First-principles data

Compound; Space group; Case; Functional; Mean electron effective mass [m_e]
ordered Sn0.25Ge0.75Se; Pm; [010]–[001] shear strain: +1.12%; LAK; 0.24